Calculated properties

| crystal | case | method | remark | core-level Ir 4f7/2 binding energy (from the Fermi level, calibrated to one measured line) [eV] | core-level Ir 4f7/2 binding-energy shift (relative to the substrate's own line) [eV] |
|---|---|---|---|---|---|
| bare Ir(111) slab | surface Ir atom (bonded to 9 Ir, and to N of the adsorbate; 0.1 Å above the adsorbate-free surface's top heavy atom; one of 2 alike) beside the adsorbed product of the step Ti(NMe2)4 → Ti(NMe2)3* + NMe2*, areal coverage of 0.98 per square nanometer | PBEsol ΔSCF on r2SCAN+rVV10 geometries | its lab check passed, but had no case like this; the product may have lower forms | 60.55 | -0.26 |